DFT results

| crystal | space group | system | functional | remark | result |
|---|---|---|---|---|---|
| WMo | Ama2, orthorhombic | -0.8% (010) biaxial strain | EAM (force field) | - | energy relative to the unstrained cell 3.083 meV/atom; mean in-plane stress, positive in tension -3.729 GPa |
| Au7Zn | P2/m, monoclinic | +1.5% uniaxial strain parallel to [010] | MACE-MPA-0 (machine-learned potential) | - | energy relative to the unstrained cell 0.343 meV/atom; uniaxial stress, positive in tension 0.388 GPa |
| WMoCuAl5 | P4/mmm, tetragonal | +3% (110) biaxial strain | SevenNet-l3i5 (machine-learned potential) | - | energy relative to the unstrained cell 21.13 meV/atom; mean in-plane stress, positive in tension 7.297 GPa |
| CsO3Cl | R3m | -1.5% biaxial strain in the (11-20) plane | PBE+D3(BJ) | - | energy relative to the unstrained cell 0.920 meV/atom; mean in-plane stress, positive in tension -0.494 GPa |
| Pt2PdNiSi4 | Pm, monoclinic | +1% (001) biaxial strain | PET-OMat-S (machine-learned potential) | - | energy relative to the unstrained cell 2.028 meV/atom; mean in-plane stress, positive in tension 2.282 GPa |
| W3MoS4Se4 | P3m1 | -3% biaxial strain in the (0001) plane | PET-OMat-S+D3(BJ) (machine-learned potential) | - | energy relative to the unstrained cell 27.29 meV/atom; mean in-plane stress, positive in tension -8.185 GPa |
| Ba3SrNb2O9 | P63/mmc | -0.75% uniaxial strain along [1-100] | PET-OMat-S (machine-learned potential) | - | energy relative to the unstrained cell 0.344 meV/atom; uniaxial stress, positive in tension -0.871 GPa |
| ScIrSi3 | I4mm, tetragonal | +1.5% uniaxial strain parallel to [110] | PET-OMat-S (machine-learned potential) | - | energy relative to the unstrained cell 1.168 meV/atom; uniaxial stress, positive in tension 1.524 GPa |
| SiZrO4 | I-4m2, tetragonal | -2.4% (001) biaxial strain | SevenNet-l3i5 (machine-learned potential) | - | energy relative to the unstrained cell 11.13 meV/atom; mean in-plane stress, positive in tension -6.359 GPa |
| In8P7As | R3, rhombohedral | -1.2% uniaxial strain parallel to [0001] | GFN1-xTB (tight binding) | - | energy relative to the unstrained cell 0.881 meV/atom; uniaxial stress, positive in tension -0.965 GPa |
| Cd2Zn3S3Se2 | R3m | +1.5% uniaxial strain along [0001] | r2SCAN | - | energy relative to the unstrained cell 1.442 meV/atom; uniaxial stress, positive in tension 1.456 GPa |
| SbSBr | Pnma | -1.2% biaxial strain in the (100) plane | PET-MAD-S 1.6+D3(BJ) (machine-learned potential) | - | energy relative to the unstrained cell 1.213 meV/atom; mean in-plane stress, positive in tension -0.606 GPa |
| Al4PAs3 | Pmm2, orthorhombic | (001) in-plane biaxial strain of +2.25%, no out-of-plane cell relaxation | GFN1-xTB (tight binding) | - | energy relative to the unstrained cell 9.510 meV/atom; mean in-plane stress, positive in tension 2.979 GPa |
| Ba2ZrTaO6 | P4/mmm | -2% uniaxial strain along [100] | MACE-MPA-0 (machine-learned potential) | - | energy relative to the unstrained cell 4.725 meV/atom; uniaxial stress, positive in tension -5.271 GPa |
| orthorhombic Ru2Si3 | - | +5.4% shear deformation between [001] and [100] | SevenNet-0+D3(BJ) (machine-learned potential) | - | energy relative to the unstrained cell 7.673 meV/atom; shear stress 3.323 GPa |
| Cd3SeTe2 | Cm, monoclinic | +1% strain along the [001] axis, no transverse cell relaxation | MACE-MPA-0 (machine-learned potential) | - | energy relative to the unstrained cell 0.477 meV/atom; uniaxial stress, positive in tension 0.442 GPa |
| ScCdInO4 | R3m, rhombohedral | -1% (11-20) biaxial strain | PBEsol | - | energy relative to the unstrained cell 1.504 meV/atom; mean in-plane stress, positive in tension -1.612 GPa |
| AuCu3Sn4 | P2/m, monoclinic | -0.8% (001) biaxial strain | PBE | doubtful | energy relative to the unstrained cell 0.391 meV/atom |
| V3Mn3Sn2 | Pm, monoclinic | -2% uniaxial strain parallel to [010] | MACE-MPA-0 (machine-learned potential) | - | energy relative to the unstrained cell 2.857 meV/atom; uniaxial stress, positive in tension -3.094 GPa |
| SrLaGaO4 | I4mm, tetragonal | +1% uniaxial strain parallel to [110] | PET-OMAD-S+D3(BJ) (machine-learned potential) | - | energy relative to the unstrained cell 0.613 meV/atom; uniaxial stress, positive in tension 1.476 GPa |
| Ga6P5As | P3m1, trigonal | +4.5% shear deformation between [0001] and [1-100] | PBEsol | - | energy relative to the unstrained cell 5.295 meV/atom; shear stress 1.835 GPa |
| L12 Cu3Ag | - | -2% (001) biaxial strain | EAM (force field) | - | energy relative to the unstrained cell 4.794 meV/atom; mean in-plane stress, positive in tension -3.047 GPa |
| Co3O4 | Fd-3m, cubic | -3% (001) biaxial strain | PBE | doubtful | energy relative to the unstrained cell 16.45 meV/atom |
| Ge5SSe2Te2 | Cm, monoclinic | -3% (001) biaxial strain | PBEsol | - | energy relative to the unstrained cell 9.744 meV/atom; mean in-plane stress, positive in tension -1.747 GPa |